Within r²SCAN on r²SCAN+rVV10 geometries, a C atom (bonded to 3 H and N; one of 4 alike) of intact adsorbed Zr(NEtMe)4 on bare (010) surface of NiSi (space group Pnma, b < a and b < c) (adsorption density 0.44 nm⁻²) (remark: the thin slab distorts; the surface is metastable, as it has a lower form; partly dissociated, with a bond stretched by over 18%) is found to have a ground-state QTAIM charge of C of 0.27 e, a final-state Bader charge of C, including the core-hole charge of -0.81 e, a Bader electrons gained by the adsorbate upon core-hole creation (overestimates the charge transfer) of 0.43 and an initial-state ΔBE(C 1s) range across like atoms (max − min) of 0.38 eV.
A C atom (in C5HF6O2; bonded to 3 F and C; C-F 1.32 to 1.41 Å, C-C 1.56 Å) of reacted hexafluoroacetylacetone (enol) (split into C5HF6O2 (on Hf and O) and H (on O)) on bare monoclinic-phase HfO2 (001) substrate (adsorption density 0.95 nm⁻²) was studied in r²SCAN on r²SCAN+rVV10 geometries (remark: the surface is metastable, as it has a lower form; other products may be lower; less sure, as electrons probably drifted into a level that the hole pulls down), where its final-state Bader charge of C, including the core-hole charge equals 0.92 e and its Bader electrons gained by the adsorbate upon core-hole creation (overestimates the charge transfer) equals 0.23.
A C atom (in C2H5Ga; bonded to 3 H and C) of the adsorbed product of the step O-H* + O-GaEt2* → (O)2GaEt* + C2H6 (earlier: GaEt3 binds at O-H and loses Et as C2H6) on hydroxylated α-Al2O3(0001), with 15.3 bridging OH per nm² (coverage 0.73 per nm²) was studied in r²SCAN on r²SCAN+rVV10 geometries (remark: the product may have lower forms), where its ground-state QTAIM charge of C equals 0.03 e, its final-state Bader charge of C, including the core-hole charge equals -1.10 e and its Bader electrons gained by the adsorbate upon core-hole creation (overestimates the charge transfer) equals 0.12.
Within r²SCAN on r²SCAN+rVV10 geometries, a C atom (in C2H6N; bonded to 3 H and N; one of 2 alike) of reacted Ti(NMe2)4 (split into C6H18FN3Ti (with F from the slab, with no bond to the surface) and C2H6N (on Si)) on 2×1-reconstructed Si(100) slab with both atoms of every dimer singly F-terminated (adsorption density 0.85 nm⁻²) (remark: other products may be lower) is found to have a ground-state QTAIM charge of C of 0.37 e, a final-state Bader charge of C, including the core-hole charge of -0.78 e, a Bader electrons gained by the adsorbate upon core-hole creation (overestimates the charge transfer) of 0.16 and an initial-state ΔBE(C 1s) range across like atoms (max − min) of 0.12 eV.
A C atom (bonded to 2 H, N and C; C-N 1.46 Å, C-C 1.53 Å; one of 5 alike) of intact adsorbed Hf(NEt2)4 on Ru(0001), with a quarter layer of O in hcp hollows (2×2) (coverage 0.57 per nm²) was studied in r²SCAN on r²SCAN+rVV10 geometries, where its ground-state QTAIM charge of C equals 0.40 e and its initial-state ΔBE(C 1s) range across like atoms (max − min) equals 0.31 eV.
A C atom (in C9H24N3Zr; bonded to 2 H, N and C; C-N 1.45 Å, C-C 1.53 Å; one of 2 alike) of the adsorbed product of the step Zr(NEtMe)4 → Zr(NEtMe)3* + NEtMe* on bare TiN(100) surface (adsorption density 0.86 nm⁻²) was studied in r²SCAN on r²SCAN+rVV10 geometries (remark: the product may have lower forms; the hole is probably overscreened in this small cell), where its final-state Bader charge of C, including the core-hole charge equals -0.74 e and its Bader electrons gained by the adsorbate upon core-hole creation (overestimates the charge transfer) equals 0.67.
A C atom (in C6H18N3Ti; bonded to 3 H and N; one of 6 alike) of the adsorbed product of the step Ti(NMe2)4 → Ti(NMe2)3* + NMe2* on bare GaAs(110) surface (adsorption density 0.74 nm⁻²) was studied in r²SCAN on r²SCAN+rVV10 geometries (remark: the product may have lower forms), where its ground-state QTAIM charge of C equals 0.26 e, its final-state Bader charge of C, including the core-hole charge equals -0.80 e, its Bader electrons gained by the adsorbate upon core-hole creation (overestimates the charge transfer) equals 0.23 and its initial-state ΔBE(C 1s) range across like atoms (max − min) equals 0.54 eV.
A C atom (bonded to 2 H and 2 C; one of 2 alike) of intact adsorbed (1,3-cyclohexadiene)(methylcyclopentadienyl)iridium on bare Ir(111) (coverage 0.98 per nm²) was studied in r²SCAN on r²SCAN+rVV10 geometries (remark: partly dissociated, with a bond stretched by over 18%), where its ground-state QTAIM charge of C equals 0.04 e.
A C atom (in CH3; bonded to 3 H, and to 3 Cu of the surface) of the adsorbed product of the step NMe2* → NMe* + CH3* (earlier: NMe2 is adsorbed alone) on bare Cu(111) slab (adsorption density 1.14 nm⁻²) was studied in r²SCAN on r²SCAN+rVV10 geometries (remark: the product may have lower forms), where its ground-state QTAIM charge of C equals -0.41 e, its final-state Bader charge of C, including the core-hole charge equals -1.20 e and its Bader electrons gained by the adsorbate upon core-hole creation (overestimates the charge transfer) equals 0.64.
A C atom (in C4H10Al; bonded to 3 H and C; C-C 1.54 Å) of reacted AlEt3 (split into C4H10Al (on Al and N) and C2H5 (on Al)) on bare AlN(10-10) surface (adsorption density 1.08 nm⁻²) was studied in r²SCAN on r²SCAN+rVV10 geometries (remark: other products may be lower), where its ground-state QTAIM charge of C equals 0.00 e, its final-state Bader charge of C, including the core-hole charge equals -1.13 e and its Bader electrons gained by the adsorbate upon core-hole creation (overestimates the charge transfer) equals 0.15.
Within r²SCAN, interstitial C in MoP in P-6m2 (another low site, C next to 1 P and 3 Mo, host P displaced off the lattice sites, 0.95 Å from the nearest ideal P site) is found to have a C Bader charge of -1.60 e and a Bader atomic volume of carbon of 10.1 Å3.
Within r²SCAN on r²SCAN+rVV10 geometries, a C atom (bonded to H, O and 2 C) of intact adsorbed AlMe2(OiPr) on bare α-quartz SiO2(0001), closed by siloxane bridges (coverage 0.70 per nm²) is found to have a ground-state QTAIM charge of C of 0.49 e, a final-state Bader charge of C, including the core-hole charge of -0.57 e and a Bader electrons gained by the adsorbate upon core-hole creation (overestimates the charge transfer) of 0.09.
A C atom (in C8H13Pt; bonded to H and 2 C; C-C 1.37 to 1.42 Å) of reacted Pt(MeCp)Me3 (split into C8H13Pt (on Ge and Si) and CH3 (on Si)) on bare Si0.5Ge0.5(100) slab with surface dimers buckled in a p(2 × 2) pattern (adsorption density 0.82 nm⁻²) was studied in r²SCAN on r²SCAN+rVV10 geometries (remark: one random arrangement of the alloy; other products may be lower; less sure, as electrons probably drifted into a level that the hole pulls down), where its final-state Bader charge of C, including the core-hole charge equals -1.25 e and its Bader electrons gained by the adsorbate upon core-hole creation (overestimates the charge transfer) equals 0.33.
Within r²SCAN on r²SCAN+rVV10 geometries, a C atom (bonded to 3 H and N; one of 6 alike) of intact adsorbed HfCp(NMe2)3 on bare Al(111) slab (adsorption density 0.91 nm⁻²) (remark: the hole is probably overscreened in this small cell; a charge-transfer final state, so the main line may lie higher) is found to have a final-state Bader charge of C, including the core-hole charge of -0.83 e and a Bader electrons gained by the adsorbate upon core-hole creation (overestimates the charge transfer) of 0.78.
A C atom (in CH3; bonded to 3 H, and to Pt of the surface; one of 2 alike) of reacted InMe3 (split into CH3In (on Pt) and 2 × CH3 (on Pt)) on bare Pt(111) slab (adsorption density 0.94 nm⁻²) was studied in r²SCAN on r²SCAN+rVV10 geometries (remark: other products may be lower), where its ground-state QTAIM charge of C equals -0.11 e, its final-state Bader charge of C, including the core-hole charge equals -1.06 e, its Bader electrons gained by the adsorbate upon core-hole creation (overestimates the charge transfer) equals 0.78 and its initial-state ΔBE(C 1s) range across like atoms (max − min) equals 0.11 eV.
A C atom (in C8H20N2OTa; bonded to 3 H and C; C-C 1.52 Å) of the adsorbed product of the step O-Ta(NtBu)(NEt2)2* + H2O → O-Ta(NtBu)(NEt2)(OH)* + HNEt2 (earlier: Ta(NtBu)(NEt2)3 binds at O-H and loses NEt2 as HNEt2) on amorphous Ta2O5 surface at a coverage of 4.7 OH per nm² (adsorption density 0.79 nm⁻²) was studied in r²SCAN on r²SCAN+rVV10 geometries (remark: one small patch, and a learned potential made the glass; the surface is metastable, as it has a lower form; the product may have lower forms), where its ground-state QTAIM charge of C equals -0.01 e, its final-state Bader charge of C, including the core-hole charge equals -1.10 e and its Bader electrons gained by the adsorbate upon core-hole creation (overestimates the charge transfer) equals 0.07.
Within r²SCAN on r²SCAN+rVV10 geometries, a C atom (in C8H12Pt; bonded to H and 2 C, and to N of the surface) of reacted Pt(MeCp)Me3 (split into C9H15Pt (on N and Si) and H (on N)) on clean β-Si3N4(0001) slab (adsorption density 0.67 nm⁻²) (remark: the surface is metastable, as it has a lower form; other products may be lower) is found to have a ground-state QTAIM charge of C of 0.38 e, a final-state Bader charge of C, including the core-hole charge of -0.70 e and a Bader electrons gained by the adsorbate upon core-hole creation (overestimates the charge transfer) of 0.65.
A C atom (bonded to H, 2 C and Co; one of 2 alike) of intact adsorbed CoCp2 on bare Co(0001) slab (adsorption density 1.19 nm⁻²) was studied in r²SCAN on r²SCAN+rVV10 geometries (remark: partly dissociated, with a bond stretched by over 18%; at best metastable, as a reacted form is lower), where its ground-state QTAIM charge of C equals -0.21 e, its final-state Bader charge of C, including the core-hole charge equals -1.28 e and its Bader electrons gained by the adsorbate upon core-hole creation (overestimates the charge transfer) equals 0.82.
C trapped at a vacancy of Ta in Ta2N in P-31m (C next to 5 Ta, host N displaced off the lattice sites) was studied in r²SCAN, where its C Bader charge equals -1.78 e and its Bader atomic volume of carbon equals 12.6 Å3.
Within r²SCAN on r²SCAN+rVV10 geometries, a C atom (in C9H17N2Zr; bonded to H, 2 C and Zr; one of 5 alike) of reacted ZrCp(NMe2)3 (split into C9H17N2Zr (on Si and Ti) and C2H6N (on Ti)) on clean C54-TiSi2(001) (adsorption density 0.64 nm⁻²) (remark: the thin slab distorts; the surface is metastable, as it has a lower form; other products may be lower; a charge-transfer final state, so the main line may lie higher) is found to have a final-state Bader charge of C, including the core-hole charge of -1.30 e and a Bader electrons gained by the adsorbate upon core-hole creation (overestimates the charge transfer) of 0.73.
A surface C atom (bonded to 3 Si, and to C of the adsorbate; level with the adsorbate-free surface's top heavy atom) beside intact adsorbed pyridine on adsorbate-free 4H-SiC(11-20) surface (adsorption density 0.93 nm⁻²) was studied in r²SCAN on r²SCAN+rVV10 geometries, where its ground-state QTAIM charge of C equals -2.08 e and its final-state Bader charge of C, including the core-hole charge equals -1.99 e.
A C atom (bonded to H and 2 C; one of 4 alike) of intact adsorbed benzotriazole on hydroxylated monoclinic ZrO2(-111), with 4.5 bridging OH per nm² (coverage 0.75 per nm²) was studied in r²SCAN on r²SCAN+rVV10 geometries (remark: at best metastable, as a reacted form is lower; a bond of the surface opens), where its ground-state QTAIM charge of C equals 0.15 e, its final-state Bader charge of C, including the core-hole charge equals -1.25 e, its Bader electrons gained by the adsorbate upon core-hole creation (overestimates the charge transfer) equals 0.11 and its initial-state ΔBE(C 1s) range across like atoms (max − min) equals 0.20 eV.
Within r²SCAN on r²SCAN+rVV10 geometries, a C atom (bonded to 3 H and N; one of 4 alike) of intact adsorbed SiMe2(NMe2)2 on bare hexagonal La2O3(0001) surface (adsorption density 0.83 nm⁻²) is found to have a ground-state QTAIM charge of C of 0.35 e and an initial-state ΔBE(C 1s) range across like atoms (max − min) of 0.10 eV.
Within r²SCAN on r²SCAN+rVV10 geometries, a C atom (bonded to O and 2 C, and to 2 Ta of the surface) of intact adsorbed acetylacetone (enol) on bare Ta(110) slab (adsorption density 0.81 nm⁻²) is found to have a ground-state QTAIM charge of C of 0.09 e, a final-state Bader charge of C, including the core-hole charge of -0.70 e and a Bader electrons gained by the adsorbate upon core-hole creation (overestimates the charge transfer) of 0.74.